Computed values

Formula & Symmetry & System & Method & Remark & Result \\
\hline
Cd$_3$SSe$_2$ & No. 186 & - & PBEsol & - & mean atomic volume 27.0 Å^3/atom \\
S$_2$Sr & No. 15 & neutral V$_\text{Sr}$, Sr-rich limit, 24-atom supercell & PBEsol & doubtful & energy of formation 6.33 eV \\
C$_2$Ge$_5$Si$_3$ & No. 44 & (100)-oriented surface, thickness t = 7.2 Å & PBEsol & - & calculated energy gap 0.00 eV \\
AsIn$_6$Sb$_5$ & No. 38 & - & HSE06 & - & calculated energy gap 0.00 eV \\
HfNi$_2$Si$_2$ & No. 139 & Pb$_\text{Hf}$, substitution level 1/5 & r2SCAN & - & electronic DOS in a window of about ±0.4 eV centered on the Fermi energy 0.500 states/eV per atom \\
IrMg$_4$Rh$_3$ & No. 166 & (10$\bar{1}$0)-oriented surface, thickness t = 3.8 Å & PBEsol & - & surface energy γ 1.64 J m⁻² \\
MoTa$_4$V & No. 139 & - & PBEsol & - & calculated energy gap 0.00 eV \\
B$_4$FeMn$_3$ & No. 7 & - & MACE-MPA-0 (machine-learned potential) & - & formation energy -0.52 eV per atom \\
In3GaTe2Se2 & P3m1 & - & r²SCAN+rVV10 & - & calculated maximum bandgap in the neighbourhood of the Fermi energy 0.328 eV; calculated energy separation between the highest filled and lowest empty states 0.328 eV \\
PuRu & No. 221 & (110)-oriented surface, thickness t = 14.1 Å & r2SCAN & doubtful: it includes the strain energy of another functional's geometry & surface energy γ 1.23 J m⁻² \\
CsRbHOCl & Cm & (010) surface, 8.6 Å film & HSEsol & - & electron affinity 0.77 eV \\
FePt$_2$ & No. 139 & (110)-oriented surface, thickness t = 9.6 Å & rVV10 & - & calculated energy gap 0.00 eV \\
Hf$_2$PtV & No. 123 & (110)-oriented surface, thickness t = 9.2 Å & PBEsol+SOC & doubtful: the run may have ended in a false, metastable or unconverged electronic or spin state & work function φ 4.27 eV \\
O$_4$TiZn$_2$ & No. 95 & Se$_\text{O}$ (next to 1 Ti and 3 Zn), substitution level 1/16 & HSE06 & - & ΔE$_{sub}$ 3.74 eV \\
BrCsF$_2$Sn & No. 8 & - & HSE06 & - & calculated lowest direct bandgap 3.798 eV; directionally averaged hole effective mass (harmonic mean) 0.744 m₀ \\
Bi$_4$Br$_3$Ca$_4$IO$_8$ & No. 8 & - & r2SCAN & - & directionally averaged hole effective mass (harmonic mean) 1.747 m₀ \\
In$_2$MnZr$_6$ & No. 189 & neutral Mn$_\text{In}$, 27 atoms/cell & PBEsol & - & electronic DOS in a window of about ±0.4 eV centered on the Fermi energy 1.168 states/eV per atom \\
Fe$_3$Ni$_3$Pt$_2$ & No. 99 & neutral V$_\text{Pt}$ (next to 8 Fe and 4 Ni), vs. pure elements, 32 atoms/cell & PET-OMat-S (machine-learned potential) & - & energy of formation 2.40 eV \\
Li$_2$O$_4$PbRb$_2$ & No. 12 & (010)-oriented surface, thickness t = 6.9 Å & HSE06 & - & calculated lowest direct bandgap 2.124 eV \\
Ba2AlGa3O8 & P3 & - & WC & doubtful: it includes the strain energy of another functional's geometry & ΔE$_{mix}$ vs. P6322 BaAl$_2$O$_4$ and P6322 BaGa$_2$O$_4$ 2.746 meV/atom \\
AlNbNi$_2$ & No. 194 & neutral V$_\text{Al}$, vs. pure elements, 32 atoms/cell & r²SCAN+rVV10 & - & energy of formation 3.45 eV \\
Al$_2$AsB$_2$N$_3$ & No. 8 & (010)-oriented surface, thickness t = 6.6 Å & HSE06 & doubtful: it includes the strain energy of another functional's geometry & surface energy γ 0.94 J m⁻² \\
AlNaSe$_2$ & No. 122 & (110)-oriented surface, thickness t = 9.4 Å & PBEsol & doubtful: this method may have relaxed the cell to another structure than the given one & electron affinity 3.01 eV \\
theta-Al$_2$O$_3$ & - & Re$_\text{Al}$ (4-fold site), substitution level 1/12 & PBEsol & - & total magnetization of the cell 2 μB \\